{"formula": "zinc oxide", "xc": "r²SCAN", "work of adhesion to Ag(001) by r2SCAN [J/m²]": 0.91, "energy of the interface with Ag(001) by r2SCAN [J/m²]": 1.20, "wetting ratio with Ag(001) by r2SCAN": 0.45}
{"formula": "half-Heusler ScPtSb", "sg": "F-43m, No. 216", "xc": "r²SCAN", "work of adhesion to Ag(001) by r2SCAN [J/m²]": 1.33, "energy of the interface with Ag(001) by r2SCAN [J/m²]": 1.07, "wetting ratio with Ag(001) by r2SCAN": 0.66}
{"formula": "Mg2VN3", "sg": "Cmc2_1, No. 36", "xc": "r²SCAN", "work of adhesion to Ag(001) by r2SCAN [J/m²]": 0.69, "energy of the interface with Ag(001) by r2SCAN [J/m²]": 1.68, "wetting ratio with Ag(001) by r2SCAN": 0.35}
{"formula": "ZnIn2SnO6", "sg": "Ibca", "case": "partner: Ag(001)", "xc": "r²SCAN", "work of adhesion to Ag(001) by r2SCAN [J/m²]": 0.76, "wetting ratio with Ag(001) by r2SCAN": 0.38, "energy of the interface with Ag(001) by r2SCAN [J/m²]": 1.25}
{"formula": "xenotime-type scandium arsenate", "xc": "r²SCAN", "work of adhesion to Ag(001) by r2SCAN [J/m²]": 0.26, "energy of the interface with Ag(001) by r2SCAN [J/m²]": 1.43, "wetting ratio with Ag(001) by r2SCAN": 0.13}
{"formula": "Ge(TeO3)2", "sg": "P2_1/c, No. 14", "xc": "r²SCAN", "work of adhesion to Ag(001) by r2SCAN [J/m²]": 0.42, "energy of the interface with Ag(001) by r2SCAN [J/m²]": 1.27, "wetting ratio with Ag(001) by r2SCAN": 0.21}
{"formula": "rosiaite-type strontium metaantimonate", "xc": "r²SCAN", "work of adhesion to Ag(001) by r2SCAN [J/m²]": 0.19, "energy of the interface with Ag(001) by r2SCAN [J/m²]": 1.74, "wetting ratio with Ag(001) by r2SCAN": 0.09}
{"formula": "scandium(III) selenide", "sg": "Fddd, No. 70", "xc": "r²SCAN", "work of adhesion to Ag(001) by r2SCAN [J/m²]": 0.53, "energy of the interface with Ag(001) by r2SCAN [J/m²]": 0.95, "wetting ratio with Ag(001) by r2SCAN": 0.26}
{"formula": "rock-salt BaO", "sg": "Fm-3m", "case": "partner: Ag(001), face: (1 0 0)", "xc": "r²SCAN", "work of adhesion to Ag(001) by r2SCAN [J/m²]": 0.38}
{"formula": "wurtzite-derived Mg2PN3", "xc": "r²SCAN", "work of adhesion to Ag(001) by r2SCAN [J/m²]": 0.67}
{"formula": "orthorhombic LaScO3", "sg": "Pnma", "xc": "r²SCAN", "work of adhesion to Ag(001) by r2SCAN [J/m²]": 0.71, "wetting ratio with Ag(001) by r2SCAN": 0.35}
{"formula": "SrZnO2", "sg": "Pnma", "case": "partner: Ag(001), face: (0 1 1)", "xc": "r²SCAN", "work of adhesion to Ag(001) by r2SCAN [J/m²]": 0.98, "wetting ratio with Ag(001) by r2SCAN": 0.49}